DFT-PBEsol gives Ta3AlSi2C5 (Cm, monoclinic) (remark: doubtful: the cell and its end members may not have kept one structure) an energy of mixing from Ta3Si3C5 and Ta3Al3C5 in the Cm structure of 68.26 meV/atom.